DFT results

Q: What does optB86b-vdW on r²SCAN geometries give for Cr migration by the vacancy mechanism in HfB2 [P6/mmm] (on Hf's site, paired with a vacancy of Hf)?
A: The magnetic moment of Cr (at the transition state) is 0.75 μB.

Task: estimate the optB86b-vdW on r²SCAN geometries result for Cr diffusion via vacancies in osmium [#194] (on the Os sublattice, in a pair with one Os vacancy).
Answer: magnetic moment of Cr (in the lowest state) 0 μB

Task: estimate the RPBE on r²SCAN geometries result for the Cr_{Mo} defect in Mo3Al [#223].
Answer: magnetic moment of Cr 0 μB

Q: What does PBEsol on r²SCAN geometries give for Cr migration by the interstitial mechanism in V2AlC [P63/mmc]?
A: The magnetic moment of Cr (at the transition state) is 0 μB.